Simulation summary

Within detailed balance with unit sticking on r2SCAN+rVV10//rev-vdW-DF2, MoOBr2 adsorbed on the Mo (110) facet (remark: the same calculation in rev-vdW-DF2 missed its lab check on binding energies; some starts fell apart, so it may be short-lived) is found to have a log₁₀ of the desorption rate coefficient in s⁻¹ at 200 °C of -39.8, a log₁₀ of the desorption rate coefficient in s⁻¹ at 300 °C of -29.7 and a log₁₀ of the desorption rate coefficient in s⁻¹ at 400 °C of -22.6.
Within detailed balance with unit sticking on rev-vdW-DF2, I2 adsorbed on Al-terminated Al3Ta(110) (remark: this method missed its lab check on binding energies; some starts fell apart, so it may be short-lived) is found to have a log₁₀ of the desorption rate coefficient in s⁻¹ at 200 °C of 0.5, a log₁₀ of the desorption rate coefficient in s⁻¹ at 300 °C of 3.0 and a log₁₀ of the desorption rate coefficient in s⁻¹ at 400 °C of 4.8.
CH3OH adsorbed on Al-terminated Al3Ti(110) was studied in detailed balance with unit sticking on optB88-vdW//rev-vdW-DF2 (remark: the same calculation in rev-vdW-DF2 missed its lab check on binding energies), where its log₁₀ of the desorption rate coefficient in s⁻¹ at 200 °C equals 9.1, its log₁₀ of the desorption rate coefficient in s⁻¹ at 300 °C equals 10.2 and its log₁₀ of the desorption rate coefficient in s⁻¹ at 400 °C equals 11.0.
the cyclo[C(CHCH2)CHCHCHCHCH] surface species on ruthenium (0001) was studied in detailed balance with unit sticking on rev-vdW-DF2 (remark: this method missed its lab check on binding energies), where its log₁₀ of the desorption rate coefficient in s⁻¹ at 200 °C equals -20.7, its log₁₀ of the desorption rate coefficient in s⁻¹ at 300 °C equals -13.7 and its log₁₀ of the desorption rate coefficient in s⁻¹ at 400 °C equals -8.8.
Si/Ti-terminated Ti5Si3(0001) with adsorbed SiF4 was studied in detailed balance with unit sticking on RPBE//rev-vdW-DF2 (remark: the same calculation in rev-vdW-DF2 missed its lab check on binding energies; the program warned about an electronic state), where its log₁₀ of the desorption rate coefficient in s⁻¹ at 200 °C equals 11.0, its log₁₀ of the desorption rate coefficient in s⁻¹ at 300 °C equals 11.9 and its log₁₀ of the desorption rate coefficient in s⁻¹ at 400 °C equals 12.5.
CH2CHI adsorbed on the Rh (111) facet was studied in detailed balance with unit sticking on rev-vdW-DF2 (remark: this method missed its lab check on binding energies; some starts fell apart, so it may be short-lived), where its log₁₀ of the desorption rate coefficient in s⁻¹ at 200 °C equals -5.0, its log₁₀ of the desorption rate coefficient in s⁻¹ at 300 °C equals -1.1 and its log₁₀ of the desorption rate coefficient in s⁻¹ at 400 °C equals 1.5.
the fluorine adatom on γ-phase TiAl(110) with Al as the outermost layer was studied in detailed balance with unit sticking on r2SCAN+rVV10//rev-vdW-DF2 (remark: the same calculation in rev-vdW-DF2 missed its lab check on binding energies; the slab's lower magnetic state isn't used), where its log₁₀ of the desorption rate coefficient in s⁻¹ at 200 °C equals -40.1, its log₁₀ of the desorption rate coefficient in s⁻¹ at 300 °C equals -30.6 and its log₁₀ of the desorption rate coefficient in s⁻¹ at 400 °C equals -23.9.
Within detailed balance with unit sticking on optB88-vdW//rev-vdW-DF2, MoO2Cl2* on Si-terminated Mo3Si(110) (remark: the same calculation in rev-vdW-DF2 missed its lab check on binding energies) is found to have a log₁₀ of the desorption rate coefficient in s⁻¹ at 200 °C of -12.2, a log₁₀ of the desorption rate coefficient in s⁻¹ at 300 °C of -6.9 and a log₁₀ of the desorption rate coefficient in s⁻¹ at 400 °C of -3.2.
Al/Sc-terminated Al3Sc(111) with adsorbed CH3Br was studied in detailed balance with unit sticking on r2SCAN+rVV10//rev-vdW-DF2 (remark: the same calculation in rev-vdW-DF2 missed its lab check on binding energies), where its log₁₀ of the desorption rate coefficient in s⁻¹ at 200 °C equals 8.2, its log₁₀ of the desorption rate coefficient in s⁻¹ at 300 °C equals 9.3 and its log₁₀ of the desorption rate coefficient in s⁻¹ at 400 °C equals 10.0.
SiFI3 adsorbed on Si-terminated IrSi(011) (axes b < a < c) was studied in detailed balance with unit sticking on r2SCAN+rVV10//rev-vdW-DF2 (remark: the same calculation in rev-vdW-DF2 missed its lab check on binding energies; some starts fell apart, so it may be short-lived), where its log₁₀ of the desorption rate coefficient in s⁻¹ at 200 °C equals 8.2, its log₁₀ of the desorption rate coefficient in s⁻¹ at 300 °C equals 9.7 and its log₁₀ of the desorption rate coefficient in s⁻¹ at 400 °C equals 10.7.
CH3CH(CH3)NHCCH adsorbed on Co/Si-terminated CoSi(100) was studied in detailed balance with unit sticking on rev-vdW-DF2 (remark: this method missed its lab check on binding energies), where its log₁₀ of the desorption rate coefficient in s⁻¹ at 200 °C equals -10.7, its log₁₀ of the desorption rate coefficient in s⁻¹ at 300 °C equals -5.6 and its log₁₀ of the desorption rate coefficient in s⁻¹ at 400 °C equals -2.0.
AlHCl2 adsorbed on W(110) was studied in detailed balance with unit sticking on optB88-vdW//rev-vdW-DF2 (remark: the same calculation in rev-vdW-DF2 missed its lab check on binding energies), where its log₁₀ of the desorption rate coefficient in s⁻¹ at 200 °C equals -12.9, its log₁₀ of the desorption rate coefficient in s⁻¹ at 300 °C equals -7.8 and its log₁₀ of the desorption rate coefficient in s⁻¹ at 400 °C equals -4.2.
Within detailed balance with unit sticking on r2SCAN+rVV10//rev-vdW-DF2, Al(CH3)Cl2 on the Al-terminated (001) surface of θ-phase CuAl2 (remark: the same calculation in rev-vdW-DF2 missed its lab check on binding energies) is found to have a log₁₀ of the desorption rate coefficient in s⁻¹ at 200 °C of 0.4, a log₁₀ of the desorption rate coefficient in s⁻¹ at 300 °C of 3.2 and a log₁₀ of the desorption rate coefficient in s⁻¹ at 400 °C of 5.2.
H2O adsorbed on Si-terminated MnP-type RhSi(011) (axes b < a < c) was studied in detailed balance with unit sticking on RPBE//rev-vdW-DF2 (remark: the same calculation in rev-vdW-DF2 missed its lab check on binding energies), where its log₁₀ of the desorption rate coefficient in s⁻¹ at 200 °C equals 13.2, its log₁₀ of the desorption rate coefficient in s⁻¹ at 300 °C equals 13.5 and its log₁₀ of the desorption rate coefficient in s⁻¹ at 400 °C equals 13.7.
Si2H6 adsorbed on Mo/Si-terminated tetragonal MoSi2(110) was studied in detailed balance with unit sticking on RPBE//rev-vdW-DF2 (remark: the same calculation in rev-vdW-DF2 missed its lab check on binding energies; an adsorbate has partly split), where its log₁₀ of the desorption rate coefficient in s⁻¹ at 200 °C equals 5.2, its log₁₀ of the desorption rate coefficient in s⁻¹ at 300 °C equals 7.3 and its log₁₀ of the desorption rate coefficient in s⁻¹ at 400 °C equals 8.7.
Al-terminated RuAl(100) slab carrying adsorbed Al(N(CH3)2)F2 was studied in detailed balance with unit sticking on optB88-vdW//rev-vdW-DF2 (remark: the same calculation in rev-vdW-DF2 missed its lab check on binding energies), where its log₁₀ of the desorption rate coefficient in s⁻¹ at 200 °C equals -12.9, its log₁₀ of the desorption rate coefficient in s⁻¹ at 300 °C equals -7.5 and its log₁₀ of the desorption rate coefficient in s⁻¹ at 400 °C equals -3.6.
surface-bound cyclo-CH2CH2CH2CH2CHCH on Si-terminated, (210)-oriented TiSi (unit cell with b < c < a) was studied in detailed balance with unit sticking on optB88-vdW//rev-vdW-DF2 (remark: the same calculation in rev-vdW-DF2 missed its lab check on binding energies), where its log₁₀ of the desorption rate coefficient in s⁻¹ at 200 °C equals 7.3, its log₁₀ of the desorption rate coefficient in s⁻¹ at 300 °C equals 8.8 and its log₁₀ of the desorption rate coefficient in s⁻¹ at 400 °C equals 9.9.
Within detailed balance with unit sticking on rev-vdW-DF2, HCl* on Si-terminated NbSi2(10-12) (remark: this method missed its lab check on binding energies) is found to have a log₁₀ of the desorption rate coefficient in s⁻¹ at 200 °C of 11.8, a log₁₀ of the desorption rate coefficient in s⁻¹ at 300 °C of 12.1 and a log₁₀ of the desorption rate coefficient in s⁻¹ at 400 °C of 12.3.
HCOOH adsorbed on the Co (0001) facet was studied in detailed balance with unit sticking on optB88-vdW//rev-vdW-DF2 (remark: the same calculation in rev-vdW-DF2 missed its lab check on binding energies), where its log₁₀ of the desorption rate coefficient in s⁻¹ at 200 °C equals 9.4, its log₁₀ of the desorption rate coefficient in s⁻¹ at 300 °C equals 10.6 and its log₁₀ of the desorption rate coefficient in s⁻¹ at 400 °C equals 11.4.
Within detailed balance with unit sticking on rev-vdW-DF2, CH4/RuSi(110) (CsCl-type, Ru/Si-terminated) (remark: this method missed its lab check on binding energies) is found to have a log₁₀ of the desorption rate coefficient in s⁻¹ at 200 °C of 11.4, a log₁₀ of the desorption rate coefficient in s⁻¹ at 300 °C of 11.5 and a log₁₀ of the desorption rate coefficient in s⁻¹ at 400 °C of 11.5.
Within detailed balance with unit sticking on optB88-vdW//rev-vdW-DF2, Ni/Si-terminated NiSi(111) with adsorbed PH3 (remark: the same calculation in rev-vdW-DF2 missed its lab check on binding energies) is found to have a log₁₀ of the desorption rate coefficient in s⁻¹ at 200 °C of 8.5, a log₁₀ of the desorption rate coefficient in s⁻¹ at 300 °C of 9.7 and a log₁₀ of the desorption rate coefficient in s⁻¹ at 400 °C of 10.6.
Within detailed balance with unit sticking on r2SCAN+rVV10//rev-vdW-DF2, CH3NH2* on Si-terminated TaSi2(10-12) (remark: the same calculation in rev-vdW-DF2 missed its lab check on binding energies) is found to have a log₁₀ of the desorption rate coefficient in s⁻¹ at 200 °C of 5.9, a log₁₀ of the desorption rate coefficient in s⁻¹ at 300 °C of 7.8 and a log₁₀ of the desorption rate coefficient in s⁻¹ at 400 °C of 9.1.
atomic Cl adsorbed on Si-terminated ZrSi2(021) (axes c < a < b) was studied in detailed balance with unit sticking on rev-vdW-DF2 (remark: this method missed its lab check on binding energies), where its log₁₀ of the desorption rate coefficient in s⁻¹ at 200 °C equals -27.2, its log₁₀ of the desorption rate coefficient in s⁻¹ at 300 °C equals -19.9 and its log₁₀ of the desorption rate coefficient in s⁻¹ at 400 °C equals -14.8.
TiF4 adsorbed on Si-terminated C49-TiSi2(021) (axes a < c < b) was studied in detailed balance with unit sticking on optB88-vdW//rev-vdW-DF2 (remark: the same calculation in rev-vdW-DF2 missed its lab check on binding energies), where its log₁₀ of the desorption rate coefficient in s⁻¹ at 200 °C equals 11.6, its log₁₀ of the desorption rate coefficient in s⁻¹ at 300 °C equals 12.1 and its log₁₀ of the desorption rate coefficient in s⁻¹ at 400 °C equals 12.5.